DFT results

formula & space group & method & remark & E$_{mix}$ (ref. Ba$_{5}$SnS$_{6}$ and Sr$_{5}$SnS$_{6}$, both C2/m) [meV/atom] \\
\hline
Ba$_{2}$Sr$_{3}$SnS$_{6}$ & C2 & DFT (LDA) & doubtful: it includes the strain energy of another functional's geometry & 12.91 \\